Computed values

Calculations on AlB3N4 (Pmm2) with LDA yield a theoretical direct gap Eg,dir of 2.587 eV. Calculations on rutile SnO2 (P42/mnm) with GGA-PBEsol yield a hole conductivity effective mass (directional harmonic mean) of 1.390 m_e.